Computed values

compound & symmetry & case & method & remark & result \\
\hline
NbWS3Se & Pm & - & optB88-vdW & - & density of electronic states g(E) within roughly 0.4 eV on either side of the Fermi level 0.463 states/eV per atom \\
Mg$_2$AuZn$_3$ intermetallic & R-3m, #166 & substitutional Cu on the Mg site, 1 of 8 replaced & PBEsol & doubtful & substitution energy E$_{sub}$ 0.74 eV \\